{"compound": "tetragonal Hf₂N₂O", "space_group": "I4/mmm, tetragonal", "system": "neutral vacant N site, 25-atom cell, from the pure elements", "method": "PBEsol", "energy of formation [eV]": 4.43}